Simulation summary

(010)-oriented ordered Sn0.5Ge0.5O2 surface (Cmmm), 16.4 Å film | HSE06@PBE | ionisation energy 8.65 eV
(001)-oriented rock-salt MgSe surface (Fm-3m), 8.2 Å film | r2SCAN meta-GGA | E_vac − E_CBM 3.12 eV
Si (C2/m) | DFT (PBE) | minimum pair distance r_min (H atoms omitted) 2.326 Å
hafnium zirconium titanium oxide HfZrTi2O8 (Pm) | B3LYP | computed electronic band gap 4.61 eV
ordered Ge0.5Si2.5N4 (I-4), neutral V_Si defect (site 2 of 2), 28-atom cell, from the pure elements | MACE-MPA-0 (machine-learned potential) | formation energy E_f 9.44 eV
tin platinum sulfide SnPt2S6 (C2/m), atomically thin sheet, 1 layer | rev-vdW-DF2 | formation energy per atom -0.43 eV/atom
(110)-oriented 3C-AlN surface, 12.4 Å film | PBE0@PBE | ionisation energy 6.97 eV [expt.: AlN (P63mc): ionisation energy 9.5 eV (air-exposed epitaxial film, unchanged after sputter and anneal, synchrotron ARUPS)]
Sn2GeSiO8 (C2), neutral Li_i defect, 24-atom cell, from the pure elements | LAK (remark: doubtful: it includes the strain energy of another functional's geometry) | formation energy E_f 0.76 eV
(110)-oriented zinc-blende ScN surface, 8.6 Å film | r2SCAN meta-GGA | ionisation energy 3.68 eV
VWTa2Ge2Si6 (I4mm) | DFT (PBEsol) | N(E) within ~0.4 eV of E_F 0.292 states/eV per atom
Ni-Cu-Sn compound Ni3CuSn2 (P-6m2), (11-20) facet, 6.5 Å film | DFT (PBE) | work function 4.47 eV
(001)-oriented C49 HfSi2 surface (Cmcm), 5.5 Å film | r2SCAN meta-GGA (remark: doubtful: it includes the strain energy of another functional's geometry) | surface energy per unit area 1.73 J/m²
SrPb3S2Se2 (R-3m), Ba_Sr defect, 1 in 4 | DFT (PBEsol) | substitution energy 0.23 eV
Mn-Co-Pt-Ni compound MnCoPtNi (Pmm2), (110) facet, 8.5 Å film | DFT (PBEsol) | N(E) within ~0.2 eV of E_F 1.135 states/eV per atom | DOS spin polarization near E_F -36.22 % | maximum local spin moment 3.680 μB
(110)-oriented B2 FeCo surface, 9.9 Å film | DFT (PBEsol) | net magnetization 2.22 Bohr magnetons per atom
ordered Sn0.125Si0.375Ge0.5 (Pmm2), As_Ge defect (next to 2 Si and 2 Sn), 25% As | DFT (PBE) | computed E_LUMO − E_HOMO 0.000 eV
aluminum gallium oxide AlGaO3 (R3c), (11-20) facet, 9.8 Å film | DFT (PBEsol) | ⟨d_NN⟩ 1.858 Å | film thickness (nucleus to nucleus) 9.344 Å | minimum interatomic distance 1.759 Å
palladium nickel silicide PdNiSi2 (Pmn2_1), (100) facet, 5.1 Å film | MACE-MPA-0 (machine-learned potential) | surface energy per unit area 1.49 J/m²
gallium telluride Ga2Te3 (R-3m), (11-20) facet, 6.1 Å film | DFT (PBEsol) | work function 4.87 eV
magnesium aluminum oxide Mg3Al2O6 (R3m), neutral V_Mg defect (site 2 of 3), 44-atom cell | r2SCAN meta-GGA | net spin magnetic moment per cell 2 μB | maximum local spin moment 0.499 μB
(11-20)-oriented WC-type MoC surface, 8.7 Å film | AM05 | work function 4.19 eV [expt.: MoC (phase not stated): work function 3.8 eV]
sodium vanadium oxide Na3VO4 (I-42m), (100) facet, 12.5 Å film | PET-OMat-S+D3(BJ) (machine-learned potential) | surface energy per unit area 0.99 J/m²
Cr, (001) slab, about 10 Å thick | DFT (PBE) (remark: doubtful) | N(E) within ~0.2 eV of E_F 1.242 states/eV per atom
Zr-Ag compound Zr2Ag, (001) slab, about 12 Å thick, with Ti for the outermost Zr | optB86b-vdW | work function 4.11 eV
Sr3ZrNb2O9 (P-3m1) | SevenNet-l3i5 (machine-learned potential) | bulk modulus K 165 GPa
SrPbTi2O6 (I-42m) | DFT (PBEsol) (remark: doubtful: the cell and its end members may not have kept one structure) | formation energy referenced to the I4/mcm phases of SrTiO3 and PbTiO3 -0.730 meV/atom
(11-20)-oriented ordered Al0.5Ga0.5P surface (P3m1), 7.8 Å film | DFT-LDA | ionisation energy 5.89 eV
Ta-W-Mo compound Ta2W2Mo (I4mm) | DFT (PBE) | V/N 16.7 Å^3/atom
(11-20)-oriented ordered Ta0.5Nb0.5C surface (P-6m2), 6.1 Å film | DFT (PBEsol) | work function 3.85 eV
Cd5S3SeTe (R3m) | r2SCAN meta-GGA (remark: doubtful: the gap is so narrow that the bands may be inverted) | electron effective mass m* 0.11 mₑ
Fe-Cu compound FeCu (P4/mmm), (110) facet, 5.2 Å film | DFT (PBEsol) | net magnetization 1.43 Bohr magnetons per atom
silver niobium oxide Ag3NbO4 (C2/c) | r2SCAN meta-GGA (remark: doubtful: it includes the strain energy of another functional's geometry) | formation energy per atom -1.32 eV/atom